Computed values

monoclinic YAu6Al (C2/m)
functional: r2SCAN
Y 4d orbital occupancy per atom: 2.3
centroid of the occupied Y 4d PDOS (EF = 0): -3.36 eV
Au 5d orbital occupancy per atom: 9.7
centroid of the occupied Au 5d PDOS (EF = 0): -4.82 eV
Al 3p orbital occupancy per atom: 2.5
centroid of the occupied Al 3p PDOS (EF = 0): -4.27 eV

Rb2LiTiSb2 (Ibam)
functional: r2SCAN+rVV10
Sb 5p orbital occupancy per atom: 4.4
band center ε_5p − E_VBM of occupied Sb states: -1.62 eV

hexagonal Pa2AgAl3 (P63/mmc)
functional: r2SCAN
Pa 6d orbital occupancy per atom: 3.3
centroid of the occupied Pa 6d PDOS (EF = 0): -2.49 eV
Pa 5f orbital occupancy per atom: 1.7
centroid of the occupied Pa 5f PDOS (EF = 0): -0.85 eV
Ag 4d orbital occupancy per atom: 9.6
centroid of the occupied Ag 4d PDOS (EF = 0): -5.73 eV

monoclinic C6H10N8O12Sr (C2/c)
functional: r2SCAN+rVV10
C 2p orbital occupancy per atom: 2.4
band center ε_2p − E_VBM of occupied C states: -4.88 eV
O 2p orbital occupancy per atom: 4.6
band center ε_2p − E_VBM of occupied O states: -3.53 eV
N 2p orbital occupancy per atom: 2.8
band center ε_2p − E_VBM of occupied N states: -5.23 eV